Computed values

ωB97M-V//ωB97X-D3(BJ) run on the gas-phase dissociative electron attachment e⁻ + GaMe3(NMe3) → GaMe2(NMe3)⁻ + CH3 (remark: not checked against measurements) finished: thermochemical threshold energy at 0 K = 2.91 eV
r²SCAN-D4//ωB97X-D3(BJ) run on gas-phase ion-pair formation e⁻ + GaCl2(NMe3) → GaCl(NMe3)⁺ + Cl⁻ + e⁻ (remark: not checked against measurements) finished: thermochemical threshold energy at 0 K = 6.82 eV
B2GP-PLYP-D3(BJ)//ωB97X-D3(BJ) run on the gas-phase dissociative electron attachment e⁻ + Ta(O)Me3 → TaMe3 + O⁻ (remark: not checked against measurements; a ground state's spin is unsure) finished: thermochemical threshold energy at 0 K = 7.46 eV
r²SCAN-D4//ωB97X-D3(BJ) run on the gas-phase dissociative ionization e⁻ + Ir(N2) → Ir + N2⁺ + 2 e⁻ (remark: not checked against measurements) finished: thermochemical threshold energy at 0 K = 16.88 eV
B2GP-PLYP-D3(BJ)//ωB97X-D3(BJ) run on gas-phase ion-pair formation e⁻ + RuCp(allyl) → Ru(allyl)⁺ + Cp⁻ + e⁻ (remark: not checked against measurements) finished: thermochemical threshold energy at 0 K = 9.45 eV
B2GP-PLYP-D3(BJ)//ωB97X-D3(BJ) run on the gas-phase dissociative electron attachment e⁻ + Hf(vinyl)(OMe)3 → Hf(vinyl)(OMe)2⁻ + OCH3 (remark: not checked against measurements) finished: thermochemical threshold energy at 0 K = 5.05 eV
PBE0-D3(BJ)//ωB97X-D3(BJ) run on the gas-phase dissociative electron attachment e⁻ + BMe(NMe2)2 → BMe(NMe2)⁻ + NMe2 (remark: not checked against measurements) finished: thermochemical threshold energy at 0 K = 4.70 eV
PBE0-D3(BJ)//ωB97X-D3(BJ) run on gas-phase DEA reaction C2F3I + e⁻ → C2F3⁻ + I, parent molecule: trifluoroiodoethylene (remark: not checked against measurements) finished: thermochemical threshold energy at 0 K = 0.74 eV
PBE0-D3(BJ)//ωB97X-D3(BJ) run on gas-phase dissociative ionization e⁻ + SiMe2(NCO) → SiMe(NCO) + CH3⁺ + 2 e⁻ (remark: not checked against measurements) finished: thermochemical threshold energy at 0 K = 12.55 eV
PBE0-D3(BJ)//ωB97X-D3(BJ) run on the gas-phase dissociative electron attachment e⁻ + c-C4H6F2 → C4H6F⁻ (SMILES F[C]1CCC1) + F, parent molecule: 1,1-difluorocyclobutane (remark: not checked against measurements) finished: thermochemical threshold energy at 0 K = 4.92 eV
ωB97M-V//ωB97X-D3(BJ) run on gas-phase dissociative ionization e⁻ + AlPhCl2 → AlPhCl + Cl⁺ + 2 e⁻ (remark: not checked against measurements) finished: thermochemical threshold energy at 0 K = 18.20 eV
ωB97M-V//ωB97X-D3(BJ) run on gas-phase dissociative electron attachment e⁻ + Al(iPr)Cl2 → AlCl2⁻ + iPr (remark: not checked against measurements) finished: thermochemical threshold energy at 0 K = 0.77 eV